First-principles data

Within DFT-HSE06, a (100) film of HfNbPd (~8 Å thick, indexed on the ordered crystal's axes, outermost Pd replaced by Ag) is found to have a work function Φ of 3.57 eV. Within PBEsol+SOC, Co8NiAg in P3m1 is found to have a density of states within about 0.4 eV of the Fermi energy of 0.935 states/eV per atom, a maximum atom-resolved spin moment of 1.671 μB and a largest single-atom μ_orb (magnitude) of 0.083 μB. Zr2N (10-10) in #164 (11.3-Å-thick slab) was studied in DFT (LDA) (remark: doubtful: it includes the strain energy of another functional's geometry), where its specific surface energy equals 2.66 J/m2. O substituting for N (ON) (site 2 of 6) in Hf6ZrCN6 in #8 (1/18 substitution) was studied in DFT-PBEsol, where its ΔE_sub equals -1.02 eV. Within DFT-PBEsol, In7P2As2Sb3 in #160 is found to have a ΔE_f of -0.10 eV per atom. Within DFT-HSE06, Ge substituting for Sn (GeSn) in PbSnS2 in #160 (1/7 substitution) (remark: doubtful: it includes the strain energy of another functional's geometry) is found to have a ΔE_sub of 0.46 eV. Within DFT-r2SCAN, In substituting for Sn (InSn) in BeSnPAs in #24 (1/10 substitution) is found to have an a-axis lattice constant of 5.513 Å, a lattice parameter b of 5.506 Å, a c-axis lattice parameter of 11.07 Å, a mean dopant-site bond length (CN = 4) of 2.577 Å and a ΔV/V (per-atom volumes) of -0.155 %. Within DFT-HSE06, Bi substituting for Se (BiSe) (3-fold site) in Ga2Se3 in #109 (1/24 substitution) is found to have a calculated largest gap near E_F of 1.545 eV and a calculated E_LUMO − E_HOMO of 0.000 eV. Experiment gives undoped Ga2Se3 (phase not stated) a band gap of 1.9 eV. Within DFT-PBEsol, neutral H at an interstitial site (H_{i}) in Zn3GaO4 in #121 (supercell size: 32 atoms, reference: pure elements) is found to have a formation energy of 0.34 eV. Zr substituting for Hf (ZrHf) (site 2 of 2) in Hf3Ta4C7 in #2 (1/6 substitution) was studied in PET-OMat-S (machine-learned potential), where its ΔE_sub equals 0.15 eV. Within mTASK, a sheet of TiSnS3Se in Pm (2 layers) (remark: doubtful) is found to have an electron affinity of 5.27 eV. As substituting for S (AsS) (site 3 of 5) in NbW3S5Te3 in #156 (1/15 substitution) was studied in r²SCAN+D3(BJ) (remark: doubtful), where its density of states within about 0.4 eV of the Fermi energy equals 0.380 states/eV per atom. Within HSE12, a sheet of RhPoBr in #12 (2-layer slab) is found to have an electron affinity of 3.75 eV. Within TM, a (100) film of TiGeO4 (~9 Å thick, indexed on the ordered crystal's axes, outermost Ti replaced by Hf) is found to have a calculated smallest valence-to-conduction band gap at the same k-point of 2.949 eV. Ga substituting for Co (GaCo) (site 2 of 2) in MnFe4Co2 in #42 (25% Ga-doped) was studied in DFT-r2SCAN (remark: doubtful), where its a-axis lattice constant equals 2.872 Å, its lattice parameter b equals 4.017 Å, its c-axis lattice parameter equals 28.43 Å, its mean dopant-site bond length (CN = 8) equals 2.507 Å and its ΔV/V (per-atom volumes) equals 3.358 %. Within MACE-MPA-0+D3(BJ) (machine-learned potential), neutral Li at an interstitial site (Li_{i}) in Ca3STe2 in #164 (supercell size: 24 atoms, reference: pure elements) is found to have a formation energy of 0.12 eV. Within HSEsol, a (11-20) film of Ti2O3 (~8 Å thick, outermost O replaced by S) is found to have a density of states within about 0.2 eV of the Fermi energy of 0.214 states/eV per atom. A neutral missing Rb atom (VRb) (next to 6 K, 2 Rb and 6 Sb) in Rb3K2AgSb2 in #166 (periodic cell with 32 atoms) was studied in DFT (LDA) (remark: doubtful: the moment doesn't fit the electron count, so bands are partly filled on this k-mesh), where its net spin magnetization integrated over the cell equals 0.691 μB and its maximum atom-resolved spin moment equals 0.068 μB. Within DFT-r2SCAN, Ba3Sr2Pd in #71 is found to have a ΔE_f of -0.22 eV per atom. A neutral missing Cd atom (VCd) (next to 3 S and 1 Se) in Cd3Hg3S4Se2 in #156 (supercell size: 36 atoms, reference: pure elements) was studied in PET-OMat-S (machine-learned potential), where its formation energy equals 3.45 eV. Within DFT-PBEsol, a neutral missing Ni atom (VNi) (next to 3 As) in La2Ni2AsP in #187 (periodic cell with 24 atoms) is found to have a density of states within about 0.4 eV of the Fermi energy of 0.549 states/eV per atom. The (10-10) surface of FeAl6Si2 in P-62m (11.5 Å film) was studied in BEEF-vdW, where its calculated bandgap equals 0.00 eV. TiRu2Si in Fm-3m was studied in vdW-DF2, where its polycrystalline longitudinal elastic wave velocity v_l equals 6.549 km/s, its aggregate shear-wave velocity V_S equals 3.632 km/s and its Θ_D (elastic) equals 496.1 K. A (001) film of La3RhSe2 (about 9 Å thick (on the ordered crystal's own axes)) was studied in DFT-PBEsol, where its density of states within about 0.2 eV of the Fermi energy equals 0.806 states/eV per atom.